Computed values

Q: What does harmonic transition-state theory on RPBE//rev-vdW-DF2 give for the reaction RhCp(CO)2* → RhCp(CO)* + CO* on Rh(211) precovered with 1.7 (Cp) per nm² (1.78 nm² cell) (remark: the layer rearranges into a higher form than its reference, and a lower one may exist; the search may have missed a lower arrangement of the layer; may be too fast, as any rise to the separated fragments isn't counted)?
A: The log10 of the reactive sticking probability at 300 °C, assuming no blocking by the layer is 0.0.

Task: estimate the harmonic transition-state theory on optB88-vdW//rev-vdW-DF2 result for the reaction CH3OH* → CH3* + OH* on Mo(110) precovered with 3.6 PF3 per nm² (1.12 nm² cell) (remark: the same calculation in rev-vdW-DF2 missed its lab check on clean surfaces' barriers; any barrier to entering the layer is left out).
Answer: log10 of the reactive sticking probability at 300 °C, assuming no blocking by the layer -1.1

Q: What does harmonic transition-state theory on r2SCAN+rVV10//rev-vdW-DF2 give for the reaction Ru(PhEt)(chd)* → Ru(PhEt)* + chd* on Ru(10-15) precovered with 5.9 NH per nm² (1.69 nm² cell, PhEt: ethylbenzene, chd: 1,3-cyclohexadiene) (remark: the same calculation in rev-vdW-DF2 missed its lab check on clean surfaces' barriers; the layer rearranges into a higher form than its reference, and a lower one may exist; the search may have missed a lower arrangement of the layer; no saddle, as the path falls straight to the products; may be too fast, as any rise to the separated fragments isn't counted)?
A: The log10 of the reactive sticking probability at 300 °C, assuming no blocking by the layer is 0.0.